Computed values

PBE0-D3(BJ)/SMD//B3LYP-D4 predicts that HF attack on a GeF3-OSiH3 cluster representing oxidized SiGe with Ge–O bond rupture in aqueous medium (1 M etchant, 3 more waters treated explicitly, associative channel) (remark: this method missed its lab check; no saddle was found, so a constrained structure stands in for it; in ωB97M-V/SMD it lies below a neighboring minimum, so is no barrier from that side) has a G(TS1) − G(separated reactants) for Ge–O formation at 25 °C of 33.1 kJ mol⁻¹.

ωB97M-V/C-PCM//B3LYP-D4 predicts that the aqueous-phase reaction of OH⁻ with GeH(GeH3)2-GeH3 (Ge cluster model) that breaks the Ge-Ge bond (3 extra explicit H2O, [etchant] = 1 M, direct route, no adduct) (remark: this method missed its lab check; no saddle was found, so a constrained structure stands in for it; in ωB97M-V/SMD it lies below a neighboring minimum, so is no barrier from that side) has a Gibbs free energy of the first transition state (Ge-O bond formation and Ge-Ge bond cleavage) relative to the separated reactants at 25 °C of 85.7 kJ mol⁻¹.

ωB97M-V/SMD//B3LYP-D4 gives Si-H bond breaking in SiF3-H (etchant: HF, solvent: water) (1 M etchant, 3 more waters treated explicitly, associative channel) (remark: this method missed its lab check; in ωB97M-V/SMD it lies below a neighboring minimum, so is no barrier from that side) a ΔG‡(TS1) relative to separated reactants (Si–F formation + 2 H transfers, 25 °C) of 26.1 kJ mol⁻¹.

ωB97M-V/C-PCM//B3LYP-D4 gives the aqueous cleavage of the Nb-O bond of NbO(OH)2-ONbO(OH)2 (a cluster model of Nb2O5) by H2O2 (keeping its O-O bond) (3 further explicit waters, etchant at 1 mol/L, a path on which the metal first binds the new group) (remark: this method missed its lab check; in ωB97M-V/SMD it lies below a neighboring minimum, so is no barrier from that side; includes the metal's uptake of water; the metal may hold too few waters; forms with a further bridge, which can be much lower, were left out) a G(TS1) − G(separated reactants) for Nb–O formation at 25 °C of -26.0 kJ mol⁻¹ and a relative Gibbs energy of TS3 at 25 °C (Nb-O bond formation and H transfer, separated reactants = 0) of -48.2 kJ mol⁻¹.

ωB97M-V/SMD//B3LYP-D4 predicts that the oxidation of the Si-Si bond in the silicon cluster model Si(SiH3)2(OH)-SiH3 by H2O2 in aqueous solution (2 extra explicit H2O, [etchant] = 1 M, multistep oxidation pathway) (remark: this method missed its lab check; in ωB97M-V/SMD it lies below a neighboring minimum, so is no barrier from that side) has a ΔG‡(TS1) relative to separated reactants (Si–O formation + 2 H transfers, 25 °C) of 89.6 kJ mol⁻¹.

LC-ωPBE-D3(BJ)/SMD//B3LYP-D4 predicts that the oxidation of the Ge–H bond in the Ge cluster model Ge(GeH3)2F-H by peracetic acid in aqueous solution (3 extra explicit H2O, [etchant] = 1 M, multistep oxidation pathway) (remark: this method missed its lab check; no saddle was found, so a constrained structure stands in for it) has a G(TS1) − G(separated reactants) for Ge–O formation at 25 °C of 29.3 kJ mol⁻¹.

DLPNO-CCSD(T)/CBS//B3LYP-D4 plus ωB97M-V/SMD solvation predicts that the aqueous Si(OSiH3)F2-OSiH3 + H3PO4 reaction (Si–O cleavage, SiO2 cluster model) (1 M etchant, 3 more waters treated explicitly, associative channel) (remark: this method missed its lab check; in ωB97M-V/SMD it lies below a neighboring minimum, so is no barrier from that side) has a G(TS1) − G(separated reactants) for Si–O formation at 25 °C of 39.5 kJ mol⁻¹ and a Gibbs energy ΔG at 25 °C of transition state 2 (2 hydrogen transfers) referenced to infinitely separated reactants of 68.9 kJ mol⁻¹.

ωB97M-V/C-PCM//B3LYP-D4 predicts that Si-N bond breaking by aqueous N(CH3)4⁺/OH⁻ etchant in the Si nitride model cluster SiF3-N(SiH3)2 (associative reaction path, 1 M etchant as a preformed complex, 3 added explicit waters) (remark: this method missed its lab check; no saddle was found, so a constrained structure stands in for it) has a Gibbs free energy difference ΔG at 25 °C of transition state 1 (Si-O formation accompanied by H transfer) with respect to the sum of the isolated reactants of 29.1 kJ mol⁻¹.